Calculated properties

Cs3BaGe2Br9 [P-3m1]
functional: r2SCAN+rVV10
formation energy: -1.6 eV per atom

ScAg₂Zn₁₀ [No. 69]
functional: r²SCAN
mean net atomic charge of Sc from Bader analysis: 1.54 e
mean net atomic charge of Ag from Bader analysis: -0.44 e
mean net atomic charge of Zn from Bader analysis: -0.07 e